{"compound": "ordered Ge0.75Si0.25", "space_group": "P-4m2, no. 115", "method": "r2SCAN", "bulk modulus [GPa]": 78}